According to DFT (r2SCAN), Ca2Au3Ga5 (Ibam) has a Ca 3d projected DOS at the Fermi level (states/eV per Ca atom) of 0.35, an Au 5d projected DOS at the Fermi level (states/eV per Au atom) of 0.10, a Ga 4s projected DOS at the Fermi level (states/eV per Ga atom) of 0.053 and a Ga 4p projected DOS at the Fermi level (states/eV per Ga atom) of 0.42.